When the reaction AsH3(g) + Cl* → AsH2* + HCl(g) (exchange with a surface group; the two bonds swap partners) at a surface Si atom on Cl-covered Si(111) (1.15 nm² cell) is calculated with r2SCAN+rVV10, the length of the newly formed As–Si bond in the product is 2.39 Å.